First-principles data

Mn2RuAuSb2 in P-4m2 / LDA / volume 19 A^3/atom
AgSe2O5 in No. 15, -1.5% biaxial strain in the (001) plane / optPBE-vdW / volume 16 A^3/atom
LiSc2BiO6 in No. 146, -2.25% biaxial strain in the (0001) plane / HSE / volume 12 A^3/atom
Ag3SCl2 in No. 71 / GGA-PBEsol / volume 19 A^3/atom
V4CrMo in No. 65 / r²SCAN+rVV10 / volume 13 A^3/atom
C3Si7 in No. 8, +0.8% biaxial strain in the (001) plane / GGA-PBEsol / volume 14 A^3/atom
PtCuNi2Al4 in Amm2 / GGA-PBEsol / volume 13 A^3/atom
Cd2HgSe3 in No. 44 / vdW-DF / volume 31 A^3/atom